The reaction O-H* + HfCp(NMe2)3 → O-Hf(C5H5)(NMe2)2* + HNMe2 (HfCp(NMe2)3 = (cyclopentadienyl)tris(dimethylamido)hafnium) at a full inhibitor layer of 2,2,6,6-tetramethyl-3,5-heptanedione (enol) (bound by Hthd + OH* → C11H19O2* + H2O; 1.4 per nm²) on OH-terminated amorphous SiO₂ (4.1 OH nm⁻²) (in-plane cell area 1.45 nm², pressure of the gas 10 Pa) was studied in transition-state theory on optB88-vdW//r2SCAN+rVV10 (remark: not checked against measurements; one patch of a glass that a learned potential made; the reference layer relaxed to a lower form; the slab has a lower form; with estimated vibrations), where its log10 of the net rate per site in s⁻¹ at 150 °C, for this reaction in the absence of competing ones equals -8.9, its log10 of the net rate per site in s⁻¹ at 250 °C, for this reaction in the absence of competing ones equals -8.3 and its log10 of the net rate per site in s⁻¹ at 350 °C, for this reaction in the absence of competing ones equals -7.8.